Simulation summary

With r2SCAN, we obtain for a PtSi/Si (110) Schottky contact, with In segregation an interfacial energy per unit area (γ<sub>int</sub>) of 0.72 J/m^2. With r2SCAN, we obtain for a TaGe<sub>2</sub>/6H-SiC (0001) Schottky contact an interfacial energy per unit area (γ<sub>int</sub>) of 2.32 J/m^2. Calculations on a Ni<sub>2</sub>B/AlGaN<sub>2</sub> (10-10) Schottky contact with r2SCAN yield an interfacial energy per unit area (γ<sub>int</sub>) of 1.74 J/m^2. With r2SCAN, we obtain for a Hf<sub>3</sub>Si<sub>2</sub>/O-terminated diamond (111) Schottky contact an interfacial energy per unit area (γ<sub>int</sub>) of -4.75 J/m^2. With r2SCAN, we obtain for a Ru<sub>2</sub>Si/SiGe (100) Schottky contact an interfacial energy per unit area (γ<sub>int</sub>) of 0.14 J/m^2. Calculations on an ErSi/InAs (100) Schottky contact with r2SCAN yield an interfacial energy per unit area (γ<sub>int</sub>) of -0.32 J/m^2. With r2SCAN, we obtain for an AuGa<sub>2</sub>/AlN (0001) Schottky contact an interfacial energy per unit area (γ<sub>int</sub>) of 1.62 J/m^2. With r2SCAN, we obtain for TiB on Ge(110) an interfacial energy per unit area (γ<sub>int</sub>) of 1.23 J/m^2. Calculations on an YIn/AlSb (001) Schottky contact with r2SCAN yield an interfacial energy per unit area (γ<sub>int</sub>) of -0.34 J/m^2. Calculations on a ScSe/3C-SiC (100) Schottky contact with r2SCAN yield an interfacial energy per unit area (γ<sub>int</sub>) of 1.94 J/m^2. Calculations on a NiGe/Cd<sub>2</sub>SeTe (001) Schottky contact with r2SCAN yield an interfacial energy per unit area (γ<sub>int</sub>) of 1.20 J/m^2. With r2SCAN, we obtain for VPt on ZnO(000-1) an interfacial energy per unit area (γ<sub>int</sub>) of -0.56 J/m^2. Calculations on LaSn3 on AlGaN2(10-10) with r2SCAN yield an interfacial energy per unit area (γ<sub>int</sub>) of 0.67 J/m^2. With r2SCAN, we obtain for an YIn/F-terminated diamond (110) Schottky contact an interfacial energy per unit area (γ<sub>int</sub>) of -6.62 J/m^2. Calculations on AuCu on 6H-SiC(0001) with r2SCAN yield an interfacial energy per unit area (γ<sub>int</sub>) of 1.66 J/m^2. With r2SCAN, we obtain for an AuZn/GaAs (100) Schottky contact an interfacial energy per unit area (γ<sub>int</sub>) of 0.79 J/m^2. With r2SCAN, we obtain for Li on 3C-SiC(110) an interfacial energy per unit area (γ<sub>int</sub>) of 1.05 J/m^2. Calculations on a Ti<sub>2</sub>Ga/AlGaN<sub>2</sub> (000-1) Schottky contact with r2SCAN yield an interfacial energy per unit area (γ<sub>int</sub>) of -0.94 J/m^2. With r2SCAN, we obtain for a SrSi/4H-SiC (0001) Schottky contact an interfacial energy per unit area (γ<sub>int</sub>) of 1.85 J/m^2. Calculations on an Y<sub>3</sub>Si<sub>5</sub>/CdTe (001) Schottky contact with r2SCAN yield an interfacial energy per unit area (γ<sub>int</sub>) of -0.18 J/m^2. Calculations on LaOs2 on ZnO(0001) with r2SCAN yield an interfacial energy per unit area (γ<sub>int</sub>) of -4.59 J/m^2. Calculations on a Ta<sub>5</sub>B<sub>6</sub>/c-BN (110) Schottky contact with r2SCAN yield an interfacial energy per unit area (γ<sub>int</sub>) of 4.47 J/m^2. With r2SCAN, we obtain for a PdCu/4H-SiC (0001) Schottky contact an interfacial energy per unit area (γ<sub>int</sub>) of 1.11 J/m^2. With r2SCAN, we obtain for a NbO/InGaP<sub>2</sub> (001) Schottky contact an interfacial energy per unit area (γ<sub>int</sub>) of -0.61 J/m^2. With r2SCAN, we obtain for a Ni<sub>2</sub>In<sub>3</sub>/AlGaN<sub>2</sub> (0001) Schottky contact an interfacial energy per unit area (γ<sub>int</sub>) of 1.68 J/m^2. Calculations on PtSb on Si(110) with r2SCAN yield an interfacial energy per unit area (γ<sub>int</sub>) of 0.09 J/m^2. Calculations on HfSi2 on Si(111), with segregated Al with r2SCAN yield an interfacial energy per unit area (γ<sub>int</sub>) of 1.19 J/m^2. Calculations on a ScIn<sub>3</sub>/3C-SiC (110) Schottky contact with r2SCAN yield an interfacial energy per unit area (γ<sub>int</sub>) of 1.73 J/m^2. Calculations on a Ni<sub>2</sub>In<sub>3</sub>/ZnTe (110) Schottky contact with r2SCAN yield an interfacial energy per unit area (γ<sub>int</sub>) of 0.79 J/m^2. Calculations on Rh on AlGaAs2(001) with r2SCAN yield an interfacial energy per unit area (γ<sub>int</sub>) of -0.13 J/m^2. With r2SCAN, we obtain for a Ti<sub>2</sub>Ga/ZnS (001) Schottky contact an interfacial energy per unit area (γ<sub>int</sub>) of 0.22 J/m^2. Calculations on a Tm/GaAs (100) Schottky contact with r2SCAN yield an interfacial energy per unit area (γ<sub>int</sub>) of -3.65 J/m^2.